Computed values

ZrGeO4 [R-3m]
functional: r²SCAN
theoretical density: 6.285 g/cm³
mean NN distance: 2.094 Å
a-axis lattice constant: 3.476 Å
lattice constant c: 17.26 Å
average of the 8 shortest interatomic distances from the Ge site: 2.094 Å

TiFeGa [I4mm]
functional: r²SCAN
remark: doubtful
theoretical density: 6.880 g/cm³
mean NN distance: 2.610 Å
a-axis lattice constant: 3.185 Å
lattice constant c: 8.254 Å
average of the 13 shortest interatomic distances from the Ti site: 2.788 Å

Ac2HfN2Se2 [I4/mmm]
functional: HSE
theoretical density: 9.181 g/cm³
mean NN distance: 2.523 Å
a-axis lattice constant: 4.330 Å
lattice constant c: 15.79 Å
average distance from the Se site to its first coordination shell: 2.763 Å

YScTl2Se4 [P-1], P-1 order
functional: r²SCAN
theoretical density: 6.440 g/cm³
mean NN distance: 2.896 Å
a-axis lattice constant: 8.146 Å
length of lattice vector b: 9.044 Å
lattice constant c: 10.75 Å

Ir2NiSn [P4/mmm]
functional: GGA-PBEsol
theoretical density: 16.11 g/cm³
mean NN distance: 2.717 Å
a-axis lattice constant: 3.927 Å
lattice constant c: 3.756 Å
average of the 12 shortest interatomic distances from the Ir site: 2.737 Å

BaPd2O3 [Cmmm]
functional: GGA-PBEsol
theoretical density: 6.984 g/cm³
mean NN distance: 2.132 Å
a-axis lattice constant: 4.015 Å
length of lattice vector b: 12.47 Å
lattice constant c: 3.781 Å
average of the 4 shortest interatomic distances from the Pd site: 2.014 Å

Mg3Y3AuSi2 [P-62m]
functional: GGA-PBEsol
theoretical density: 5.184 g/cm³
mean NN distance: 2.844 Å
a-axis lattice constant: 7.181 Å
lattice constant c: 4.252 Å
average of the 9 shortest interatomic distances from the Au site: 2.845 Å

V4TaC5 [I4/m]
functional: r²SCAN
theoretical density: 7.829 g/cm³
mean NN distance: 2.049 Å
a-axis lattice constant: 6.677 Å
lattice constant c: 4.232 Å
average of the 6 shortest interatomic distances from the V site: 2.106 Å

Sc2OsPd [P4/mmm]
functional: r²SCAN
theoretical density: 9.402 g/cm³
mean NN distance: 2.787 Å
a-axis lattice constant: 3.260 Å
lattice constant c: 6.426 Å
average of the 14 shortest interatomic distances from the Pd site: 3.022 Å

CrBrI2 [Amm2]
functional: r2SCAN+rVV10
remark: not the ground state
theoretical density: 4.795 g/cm³
mean NN distance: 2.624 Å
a-axis lattice constant: 6.483 Å
length of lattice vector b: 11.87 Å
lattice constant c: 6.945 Å
minimum distance from Cr to any other atom: 2.525 Å

MgCd3SSe3 [P3m1]
functional: GGA-PBEsol
theoretical density: 4.868 g/cm³
mean NN distance: 2.573 Å
a-axis lattice constant: 4.242 Å
lattice constant c: 13.80 Å
average of the 4 shortest interatomic distances from the Cd site: 2.602 Å

Nb2TiCrN4 [Imma]
functional: r²SCAN
theoretical density: 7.079 g/cm³
mean NN distance: 2.123 Å
a-axis lattice constant: 6.085 Å
length of lattice vector b: 6.109 Å
lattice constant c: 8.625 Å
average of the 6 shortest interatomic distances from the Nb site: 2.210 Å

NaBiS2 [Pmmn]
functional: GGA-PBEsol
theoretical density: 5.273 g/cm³
mean NN distance: 2.768 Å

Co2Pb3 [P-3m1]
functional: r²SCAN
theoretical density: 11.39 g/cm³
mean NN distance: 2.656 Å
a-axis lattice constant: 4.806 Å
lattice constant c: 5.388 Å
average distance from the Pb site to its first coordination shell: 3.052 Å

Sr2Ag4Si3 [I-4m2]
functional: r²SCAN
theoretical density: 5.754 g/cm³
mean NN distance: 2.708 Å
a-axis lattice constant: 4.426 Å
lattice constant c: 20.36 Å
average distance from the Ag site to its first coordination shell: 2.569 Å

elpasolite Cs2KGaF6, +3% [001] uniaxial strain
functional: HSE
theoretical density: 4.286 g/cm³
mean NN distance: 2.243 Å
shortest center-to-vertex distance in the Ga coordination polyhedron: 1.911 Å
distance from Ga to its farthest first-shell neighbor: 1.933 Å
average transverse strain: -0.672 %

CaCu5As4 [P-3m1]
functional: r²SCAN
theoretical density: 6.292 g/cm³
mean NN distance: 2.496 Å
a-axis lattice constant: 4.128 Å
lattice constant c: 11.76 Å
average distance from the Cu site to its first coordination shell: 2.491 Å

CaGa2S4 [I422]
functional: r²SCAN
theoretical density: 3.296 g/cm³
mean NN distance: 2.397 Å
a-axis lattice constant: 7.216 Å
lattice constant c: 5.955 Å
average of the 4 shortest interatomic distances from the Ga site: 2.286 Å

Co2CrS4 [I-42m]
functional: r2SCAN+rVV10
remark: doubtful
theoretical density: 3.688 g/cm³
mean NN distance: 2.168 Å
a-axis lattice constant: 5.165 Å
lattice constant c: 10.06 Å
average of the 4 shortest interatomic distances from the Co site: 2.208 Å

MoSn2S2Se4 [C2/m]
functional: r2SCAN+rVV10
theoretical density: 5.475 g/cm³
mean NN distance: 2.585 Å
a-axis lattice constant: 13.67 Å
length of lattice vector b: 3.643 Å
lattice constant c: 8.950 Å
∠(a, c) of the conventional cell: 103.8 °

CoPtSe4 [P2/c]
functional: r2SCAN+rVV10
theoretical density: 8.274 g/cm³
mean NN distance: 2.394 Å

MoPtSe2Te2 [Cm]
functional: r2SCAN+rVV10
theoretical density: 8.245 g/cm³
mean NN distance: 2.552 Å
a-axis lattice constant: 13.93 Å
length of lattice vector b: 3.619 Å
lattice constant c: 6.300 Å
∠(a, c) of the conventional cell: 116.7 °

Ni6CoSi7 [P4/mmm]
functional: GGA-PBEsol
theoretical density: 6.606 g/cm³
mean NN distance: 2.410 Å
a-axis lattice constant: 2.765 Å
lattice constant c: 19.97 Å
average distance from the Ni site to its first coordination shell: 2.500 Å

TaNb2WTe8 [P-6m2]
functional: r2SCAN+rVV10
theoretical density: 8.024 g/cm³
mean NN distance: 2.782 Å
a-axis lattice constant: 3.651 Å
lattice constant c: 28.17 Å
average of the 3 shortest interatomic distances from the Te site: 2.782 Å